## rutile SnO2 (P42/mnm), Rh-on-Sn substitution, charge 0, spin 1/2, about D2h symmetry, nucleus: Sn with 6 O at 2.06 to 2.07 Å, 3.7 Å from the atom with the most spin, mean of 4 alike
DD-PBE0 on HSE06 geometries results
remark: the isotropic part lacks core polarization
a_iso(¹¹⁹Sn): 5.23 MHz
A_dip(¹¹⁹Sn) (A∥ = A_iso + 2A_dip): 0.36 MHz